DFT results

[HISS] diamond cubic Si, Zn at an interstitial site, net spin 0 μB at charge +2 and 1 μB at charge +1 (remark: such values missed their lab check): emission width at 0 K (electron capture at charge +2) = 0.05 eV, emission width at 0 K (hole capture at charge +1) = 0.05 eV
[DD-r²SCAN] monoclinic HfO₂, Na-on-Hf substitution, net spin 1 μB at charge -2 and 0 μB at charge -3 (remark: one charge is never the lowest (negative U); such values missed their lab check): emission width at 0 K (electron capture at charge -2) = 0.62 eV
[r2SCAN meta-GGA] 4H-SiC in P63mc, Pt on Si's site, on the hexagonal site of Si, net spin 2 μB at charge 0 and 3 μB at charge -1 (remark: the spin is unsure; such values missed their lab check): emission width at 0 K (electron capture at charge 0) = 0.36 eV, emission width at 0 K (hole capture at charge -1) = 0.32 eV
[DD-r²SCAN] beta-Si₃N₄, Ta-on-Si substitution, net spin 0 μB at charge +1 and 1 μB at charge 0 (remark: such values missed their lab check): emission width at 0 K (electron capture at charge +1) = 0.51 eV, emission width at 0 K (hole capture at charge 0) = 0.53 eV
[DD-r²SCAN] β-Ga2O3 in C2/m, C on O's site, on the O site with 3 Ga neighbours at a mean 1.87 Å, net spin 0 μB at charge +2 and 1 μB at charge +1, in a metastable form at charge +2 (remark: one charge is never the lowest (negative U); a lower electronic state was found; such values missed their lab check): emission width at 0 K (electron capture at charge +2) = 0.61 eV
[HSE06 hybrid DFT] hexagonal GaN, Cu-on-Ga substitution, net spin 2 μB at charge 0 and 1 μB at charge -1 (remark: such values missed their lab check): emission width at 0 K (hole capture at charge -1) = 0.35 eV